Simulation summary

ScIn3S6 [R3] by r2SCAN => electron density of states mass 0.60 m_e, effective density of conduction states at 300 K 1.2e+19 per cm³, distance to the next conduction band 0.97 eV, hole mass 1.4 m_e, hole density of states mass 3.9 m_e, effective density of valence states at 300 K 2e+20 per cm³
Ba2SI2 [No. 166] by r²SCAN+rVV10 => electron density of states mass 3.4 m_e, effective density of conduction states at 300 K 1.6e+20 per cm³, distance to the next conduction band 1.52 eV, hole mass 1.2 m_e, hole density of states mass 1.2 m_e, effective density of valence states at 300 K 3.4e+19 per cm³
PrNd2Pm3N6 [C2/m] by r2SCAN => electron density of states mass 0.38 m_e, effective density of conduction states at 300 K 5.8e+18 per cm³, distance to the next conduction band 1.13 eV, hole mass 0.46 m_e, hole density of states mass 1.2 m_e, effective density of valence states at 300 K 3.4e+19 per cm³
C16H20ClNO2 [No. 2] by r²SCAN+rVV10 => electron density of states mass 6.0 m_e, effective density of conduction states at 300 K 3.7e+20 per cm³, distance to the next conduction band 0.06 eV, hole mass 12 m_e, hole density of states mass 9.5 m_e, effective density of valence states at 300 K 7.4e+20 per cm³
Cs2Ho2HfTe6 [C2/m] by r²SCAN+rVV10 => electron density of states mass 0.93 m_e, effective density of conduction states at 300 K 2.2e+19 per cm³, distance to the next conduction band 0.23 eV, hole mass 0.46 m_e, hole density of states mass 1.2 m_e, effective density of valence states at 300 K 3.2e+19 per cm³
HgAl4O7 [No. 15] by r2SCAN => electron density of states mass 0.49 m_e, effective density of conduction states at 300 K 8.6e+18 per cm³, distance to the next conduction band 1.48 eV, hole mass 2.3 m_e, hole density of states mass 8.6 m_e, effective density of valence states at 300 K 6.3e+20 per cm³
Li3RhH6 [No. 62] by r2SCAN => electron density of states mass 0.82 m_e, effective density of conduction states at 300 K 1.9e+19 per cm³, distance to the next conduction band 0.07 eV, hole mass 1.1 m_e, hole density of states mass 1.9 m_e, effective density of valence states at 300 K 6.5e+19 per cm³
ordered Rb0.5Li0.5NO3 [No. 15] by r2SCAN => electron density of states mass 5.5 m_e, effective density of conduction states at 300 K 3.2e+20 per cm³, distance to the next conduction band 0.19 eV, hole mass 34 m_e, hole density of states mass 23 m_e, effective density of valence states at 300 K 2.7e+21 per cm³
AlTaW2O8 [No. 13] by r²SCAN+U => electron density of states mass 3.2 m_e, effective density of conduction states at 300 K 1.4e+20 per cm³, distance to the next conduction band of its spin 0.00 eV, hole mass 8.4 m_e, hole density of states mass 12 m_e, effective density of valence states at 300 K 9.8e+20 per cm³
Rb3PrTm2Te6 [C2/m] by r²SCAN+rVV10 => electron density of states mass 1.4 m_e, effective density of conduction states at 300 K 4e+19 per cm³, distance to the next conduction band 0.18 eV, hole mass 0.54 m_e, hole density of states mass 1.0 m_e, effective density of valence states at 300 K 2.5e+19 per cm³
Na2Ga2GeO6 [C2/m] by r2SCAN => electron density of states mass 0.36 m_e, effective density of conduction states at 300 K 5.4e+18 per cm³, distance to the next conduction band 3.73 eV, hole mass 3.0 m_e, hole density of states mass 4.0 m_e, effective density of valence states at 300 K 2e+20 per cm³
LiCu2TaSe4 [No. 111] by r²SCAN+rVV10 => electron density of states mass 1.6 m_e, effective density of conduction states at 300 K 5.1e+19 per cm³, distance to the next conduction band 0.72 eV, hole mass 0.81 m_e, hole density of states mass 2.1 m_e, effective density of valence states at 300 K 7.8e+19 per cm³
AlPO4 [No. 186] by r2SCAN => electron density of states mass 0.62 m_e, effective density of conduction states at 300 K 1.2e+19 per cm³, distance to the next conduction band 1.67 eV, hole mass 2.4 m_e, hole density of states mass 11 m_e, effective density of valence states at 300 K 8.8e+20 per cm³
LSO (Lu2SiO5) by r2SCAN => electron density of states mass 0.47 m_e, effective density of conduction states at 300 K 8.2e+18 per cm³, distance to the next conduction band 0.96 eV, hole mass 4.0 m_e, hole density of states mass 9.7 m_e, effective density of valence states at 300 K 7.5e+20 per cm³
Al2TiI2Br6 [C2/m] by r²SCAN+U+rVV10 => electron density of states mass 11 m_e, effective density of conduction states at 300 K 9.1e+20 per cm³, distance to the next conduction band of its spin 0.50 eV, hole density of states mass 14 m_e, effective density of valence states at 300 K 1.3e+21 per cm³, distance to the next valence band of its spin 0.10 eV
ZnWO4 [P21/c] by r2SCAN => electron density of states mass 0.89 m_e, effective density of conduction states at 300 K 2.1e+19 per cm³, distance to the next conduction band 1.08 eV, hole mass 0.83 m_e, hole density of states mass 0.81 m_e, effective density of valence states at 300 K 1.8e+19 per cm³